Computed values

Q: What does B3LYP-D4/C-PCM with no outer waters give for [TaO(H3SiO4)(OH)3(H2O)]⁻ dissolved in water (distorted octahedral, singlet, ligand bound by 1 O, protonated at O ×3; ligand, in any protonation state: silicate)?
A: The Ta–O(ligand) bond length is 2.032 angstrom, the Ta–O(oxido) bond length is 1.780 angstrom, the shortest Ta–O(hydroxo) bond distance is 1.990 angstrom, the d_max(Ta–OH) is 2.066 angstrom and the r(Ta–O_water) is 2.511 angstrom.